BLYP gives La3Sc (Imm2, No. 44) (under uniaxial strain of -1.2% in the [010] direction) an atomic volume of 36 Å³/atom.

PBEsol predicts that LiCa3MgB3N6 (R-3m) (+3.6% biaxial strain in the (0001) plane) has an atomic volume of 12 Å³/atom.

PBE gives Zn2CdGa2GeO8 (Cm) (-1.5% uniaxial strain along [010], other dimensions held) a theoretical E_gap of 0.7 eV.

revPBE predicts that FeCoB2 (P21/m, No. 11) (under uniaxial strain of +4.5% in the [001] direction) has a theoretical E_gap of 0.0 eV.

PET-OMat-S (machine-learned potential) gives TaMoN2 (P-3m1) a lowest Γ-point phonon frequency excluding acoustic modes (imaginary reported as negative) of 148.2 1/cm.

PBEsol gives Ta2Sn (P63/mmc) (on the lattice of Ta2Ga) a theoretical E_gap of 0.0 eV.

PBEsol predicts that Al3GaSb4 (P-43m, No. 215) (constrained to the Al3GaBi4 lattice) has a mean distance to the closest neighbouring atom of 2.748 angstrom and a mean distance d_avg of the 4 nearest atoms from the Sb site of 2.750 angstrom.

r2SCAN predicts that HfZr2Nb2N5 (R3m, No. 160) ((0001) in-plane biaxial strain of +1.6%, no out-of-plane cell relaxation) has a mean density of states in a window of roughly ±0.2 eV centred on EF of 0.353 states/eV per atom, an elastic strain energy of 11.12 meV per atom and an average of the two in-plane principal stresses (tension taken as positive) of 9.259 GPa.